DFT results

We ran PET-MAD-S 1.6 (machine-learned potential) on quadruple perovskite Cu3AgV4O12 (remark: doubtful: the cell and its end members may not have kept one structure) and found that its excess enthalpy over a mechanical mixture of Im-3 CuVO3 and Im-3 AgVO3 is -44.60 meV/atom.